Simulation summary

Crystal  System  Functional  Remark  Result
gaseous SnF(NH2)  name: amidofluorotin  ωB97M-V//ωB97X-D3(BJ)  -  GS spin multiplicity 1
gaseous Hf(OH)⁻  anion of: hydroxohafnium  ωB97M-V//ωB97X-D3(BJ)  an electronic state is unsure; more diffuse functions might bind the anion more; the ion is at best metastable  GS spin multiplicity 3
gaseous SnH2(OMe)⁺  cation of: dihydrido(methoxo)tin  ωB97M-V//ωB97X-D3(BJ)  -  GS spin multiplicity 1
gaseous ReF3  -  ωB97M-V//PBE0-D3(BJ)  -  multiplicity of the most stable spin state 3
gaseous Mo(SiCl2F)F4  -  ωB97M-V//ωB97X-D3(BJ)  -  GS spin multiplicity 2
gaseous B(SiH3)  name: (silyl)boron  ωB97M-V//ωB97X-D3(BJ)  a structure keeps a stray imaginary mode  GS spin multiplicity 1
gaseous OsS⁻  anion of: osmium monosulfide  ωB97M-V//ωB97X-D3(BJ)  -  GS spin multiplicity 4
gaseous Pt(OH)⁺  cation of: hydroxoplatinum  ωB97M-V//ωB97X-D3(BJ)  -  GS spin multiplicity 3
gaseous SnEt⁺  cation of: ethyltin  ωB97M-V//ωB97X-D3(BJ)  -  GS spin multiplicity 1
gaseous Rh(O2CH)2  name: bis(formato)rhodium  ωB97M-V//ωB97X-D3(BJ)  -  GS spin multiplicity 2
gaseous AlCl(NiPr2)⁻  anion of: chloro(diisopropylamido)aluminium  ωB97M-V//ωB97X-D3(BJ)  -  GS spin multiplicity 1
gaseous MoCpF⁺  cation of: (cyclopentadienyl)fluoromolybdenum  ωB97M-V//ωB97X-D3(BJ)  -  GS spin multiplicity 4
gaseous W(NH2)3⁺  cation of: triamidotungsten  ωB97M-V//ωB97X-D3(BJ)  a ground state's spin is unsure  GS spin multiplicity 3
gaseous InMe(dmae)⁺  cation of: (2-dimethylaminoethoxo)(methyl)indium  ωB97M-V//ωB97X-D3(BJ)  -  GS spin multiplicity 1
gaseous PtCp(OH)⁺  cation of: (cyclopentadienyl)(hydroxo)platinum  ωB97M-V//ωB97X-D3(BJ)  -  GS spin multiplicity 2
gaseous MoCl2(PMe3)⁻  anion of: dichloro(trimethylphosphine)molybdenum  ωB97M-V//ωB97X-D3(BJ)  a ground state's spin is unsure  GS spin multiplicity 6
gaseous Zn(OiPr)⁺  cation of: isopropoxozinc  ωB97M-V//ωB97X-D3(BJ)  the ion is at best metastable  GS spin multiplicity 1
gaseous Fe(MeCp)2  -  ωB97M-V//PBE0-D3(BJ)  -  multiplicity of the most stable spin state 1
gaseous Rh(SiH3)Cl2  -  ωB97M-V//ωB97X-D3(BJ)  -  GS spin multiplicity 3
gaseous SnFI2⁺  cation of: fluorodiiodotin  ωB97M-V//ωB97X-D3(BJ)  -  GS spin multiplicity 1
gaseous MoCl(PMe3)⁻  anion of: chloro(trimethylphosphine)molybdenum  ωB97M-V//ωB97X-D3(BJ)  -  GS spin multiplicity 5
gaseous CrO2(OH)⁺  cation of: hydroxodioxochromium  ωB97M-V//ωB97X-D3(BJ)  -  GS spin multiplicity 1
gaseous Fe(O2CH)2⁻  rearranged, anion of: bis(formato)iron  ωB97M-V//ωB97X-D3(BJ)  -  GS spin multiplicity 4
gaseous PtCl3⁻  anion of: platinum trichloride  ωB97M-V//ωB97X-D3(BJ)  -  GS spin multiplicity 1
gaseous Co(guan)2  guan: N,N'-diisopropyl-2-dimethylamidoguanidinato  ωB97M-V//PBE0-D3(BJ)  a ground state's spin is unsure  multiplicity of the most stable spin state 4
gaseous SnF2  -  ωB97M-V//PBE0-D3(BJ)  -  multiplicity of the most stable spin state 1
gaseous MnBr(CO)5⁺  cation of: bromopentacarbonylmanganese  ωB97M-V//ωB97X-D3(BJ)  a ground state's spin is unsure  GS spin multiplicity 2
gaseous Mn(OAc)2⁺  cation of: bis(acetato)manganese  ωB97M-V//ωB97X-D3(BJ)  -  GS spin multiplicity 5
gaseous TiF(NMe2)⁻  anion of: (dimethylamido)fluorotitanium  ωB97M-V//ωB97X-D3(BJ)  -  GS spin multiplicity 2
gaseous Ta(NEt2)⁺  rearranged, cation of: (diethylamido)tantalum  ωB97M-V//ωB97X-D3(BJ)  a ground state's spin is unsure  GS spin multiplicity 4
gaseous MnI(CO)⁺  cation of: carbonyliodomanganese  ωB97M-V//ωB97X-D3(BJ)  -  GS spin multiplicity 6
gaseous O2CH⁺  rearranged, cation of: the neutral radical of the formato ligand  ωB97M-V//ωB97X-D3(BJ)  -  GS spin multiplicity 1